- amorphous In-Ga-Zn-O (In:Ga:Zn = 3:1:1), O atom (bonded to 2 In, 1 Ga and 1 Zn; 3.06 Å from the defect) at interstitial H (charge -1; as a hydroxyl; nearest metals Zn at 2.3 Å, In at 2.5 Å, Zn at 2.5 Å, In at 2.7 Å and In at 3.0 Å): HSE06 on r2SCAN geometries (remark: such values missed their lab check; a learned potential made the glass; metals trap two of the electrons, and in HSE06 such forms are almost never as stable as charge +1) NQCC C_Q for ¹⁷O 2.81 MHz
- amorphous In-Ga-Zn oxide (In:Ga:Zn = 4:1:1), O atom (bonded to 3 In and 2 Zn; 2.73 Å from the defect) at interstitial H (charge -1; as H on metal; nearest metals Ga at 1.6 Å, In at 2.0 Å, In at 3.1 Å, In at 3.3 Å and In at 3.4 Å): LAK on r2SCAN geometries (remark: such values missed their lab check; a learned potential made the glass; usually not the lowest form at this charge; includes a lasting rearrangement of the glass) NQCC C_Q for ¹⁷O -2.27 MHz
- indium gallium oxide (amorphous, 1 In per 1 Ga), O atom (bonded to 2 In and 1 Ga; 2.80 Å from the defect) at interstitial H (charge -1; as H on metal; nearest metals Ga at 1.7 Å, In at 1.8 Å, Ga at 2.7 Å, In at 3.1 Å and Ga at 3.3 Å): r²SCAN (remark: such values missed their lab check; a learned potential made the glass; usually not the lowest form at this charge; includes a lasting rearrangement of the glass) NQCC C_Q for ¹⁷O 5.21 MHz, EFG asymmetry parameter η 0.89
- amorphous In-Ga-Zn-O (In:Ga:Zn = 2:3:1), O atom (bonded to 1 In, 1 Ga and 2 Zn; 3.20 Å from the defect) at an O vacancy with one H 3.9 Å away (charge -1; as H on metal; the missing O was bonded to 1 In, 2 Ga and 1 Zn; the metals nearest to the vacant site are Zn at 1.5 Å, Ga at 1.8 Å, Ga at 2.1 Å, Zn at 2.6 Å and In at 3.6 Å): HSE06 on r2SCAN geometries (remark: such values missed their lab check; a learned potential made the glass; metals trap two of the electrons, and in HSE06 such forms are almost never as stable as charge +1) NQCC C_Q for ¹⁷O 4.71 MHz
- indium gallium oxide (amorphous, 1 In per 5 Ga), O atom (bonded to 3 Ga at 1.84 to 2.15 Å), pristine, quenched model 4: HSE06 on r2SCAN geometries (remark: such values missed their lab check; a learned potential made the glass) NQCC C_Q for ¹⁷O 5.78 MHz
- amorphous In-Ga oxide (In:Ga = 2:1), O atom (bonded to 4 In; to 3 In without the defect; 3.35 Å from the defect) at an O vacancy (charge +2; the missing O was bonded to 2 In and 1 Ga; nearest metals Ga at 2.0 Å, In at 2.3 Å, In at 2.5 Å, Ga at 2.7 Å and In at 3.0 Å): LAK on r2SCAN geometries (remark: such values missed their lab check; a learned potential made the glass) NQCC C_Q for ¹⁷O 2.93 MHz
- amorphous In-Ga-Zn-O (In:Ga:Zn = 2:1:3), O atom (bonded to 1 In, 1 Ga and 2 Zn; 2.86 Å from the defect) at an O vacancy holding two H (charge +2; as one H on metal and a hydroxyl; the missing O was bonded to 3 In and 1 Zn; nearest metals In at 2.0 Å, Zn at 2.3 Å, In at 2.4 Å, In at 2.8 Å and Zn at 2.8 Å): HSE06 on r2SCAN geometries (remark: such values missed their lab check; a learned potential made the glass) NQCC C_Q for ¹⁷O -1.95 MHz
- non-crystalline Ga2O3, O atom (bonded to 3 Ga at 1.81 to 2.01 Å), pristine, quenched model 6: r²SCAN (remark: such values missed their lab check; a learned potential made the glass) NQCC C_Q for ¹⁷O 5.42 MHz, EFG asymmetry parameter η 0.45
- indium zinc oxide (amorphous, 1 In per 2 Zn), O atom (bonded to 4 Zn at 1.94 to 2.07 Å), pristine, quenched model 5: HSE06 on r2SCAN geometries (remark: such values missed their lab check; a learned potential made the glass) NQCC C_Q for ¹⁷O -3.29 MHz
- amorphous Ga-Zn oxide (Ga:Zn = 2:1), O atom (of a hydroxyl; neighbours Ga at 1.88 Å (which has 4 O), Ga at 1.93 Å (5 O); H at 0.973 Å; 0.97 Å from the defect) at interstitial H (charge +1; as a hydroxyl; nearest metals Ga at 2.5 Å, Ga at 2.6 Å, Ga at 2.7 Å, Zn at 2.9 Å and Ga at 2.9 Å): r²SCAN (remark: such values missed their lab check; a learned potential made the glass; includes a lasting rearrangement of the glass; the sign means little, as η is near 1) NQCC C_Q for ¹⁷O 7.40 MHz, EFG asymmetry parameter η 0.82
- amorphous In-Ga-Zn oxide (In:Ga:Zn = 3:2:1), O atom (neighbours Ga at 1.82 Å (which has 4 O), In at 2.13 Å (6 O), In at 2.19 Å (6 O); 3.36 Å from the defect) at an O vacancy (charge +2; the missing O was bonded to 1 In and 2 Ga; nearest metals In at 2.3 Å, Ga at 2.3 Å, Ga at 2.4 Å, In at 2.9 Å and In at 3.4 Å): r²SCAN (remark: such values missed their lab check; a learned potential made the glass; includes a lasting rearrangement of the glass; the sign means little, as η is near 1) NQCC C_Q for ¹⁷O 5.27 MHz, EFG asymmetry parameter η 0.99
- indium zinc oxide (amorphous, 1 In per 3 Zn), O atom (bonded to 3 In and 1 Zn; 3.12 Å from the defect) at an O vacancy (charge +2; the missing O was bonded to 2 In and 2 Zn; nearest metals In at 2.4 Å, In at 2.5 Å, Zn at 2.5 Å, Zn at 2.9 Å and Zn at 2.9 Å): r²SCAN (remark: such values missed their lab check; a learned potential made the glass) NQCC C_Q for ¹⁷O -4.75 MHz, EFG asymmetry parameter η 0.88
- gallium zinc oxide (amorphous, 5 Ga per 1 Zn), O atom (bonded to 3 Ga; 2.61 Å from the defect) (the lower in coupling of 2 such) at an O vacancy holding two H (charge +2; as one H on metal and a hydroxyl; the missing O was bonded to 3 Ga; nearest metals Ga at 1.9 Å, Ga at 2.0 Å, Ga at 2.1 Å, Zn at 3.0 Å and Ga at 3.1 Å): HSE06 on r2SCAN geometries (remark: such values missed their lab check; a learned potential made the glass) NQCC C_Q for ¹⁷O 5.12 MHz
- amorphous Ga-Zn oxide (Ga:Zn = 1:5), O atom (bonded to 3 Ga at 1.87 to 1.92 Å), defect-free, quenched sample 7: HSE06 on r2SCAN geometries (remark: such values missed their lab check; a learned potential made the glass) NQCC C_Q for ¹⁷O 4.52 MHz
- InGaZnO4 (amorphous, quench rate = 3 K/ps), O atom (bonded to 2 In and 1 Ga at 1.83 to 2.07 Å), pristine, quenched model 6: HSE06 on r2SCAN geometries (remark: such values missed their lab check; a learned potential made the glass) NQCC C_Q for ¹⁷O 5.75 MHz
- amorphous Ga-Zn oxide (Ga:Zn = 1:1), O atom (bonded to 1 Ga and 2 Zn; to 2 Ga and 1 Zn without the defect; 3.76 Å from the defect) at interstitial H (charge -1; as a hydroxyl; nearest metals Ga at 2.4 Å, Ga at 2.6 Å, Zn at 2.7 Å, Ga at 2.8 Å and Ga at 2.8 Å): HSE06 on r2SCAN geometries (remark: such values missed their lab check; a learned potential made the glass; metals trap two of the electrons) NQCC C_Q for ¹⁷O 4.97 MHz